* Ba2LaNbO6 (C2/m, #12), +2% [010] uniaxial strain: DFT-r2SCAN lattice parameter a 10.50 Å, lattice parameter b 6.214 Å, c 6.120 Å, density ρ 6.127 g/cm³, mean nearest-neighbor separation 2.179 Å, distance from niobium to the closest atom in its first coordination shell 2.000 Å
* Mg3Pd2In (P4/mmm, #123): DFT-r2SCAN lattice parameter a 3.185 Å, c 10.58 Å, density ρ 6.195 g/cm³, mean nearest-neighbor separation 2.790 Å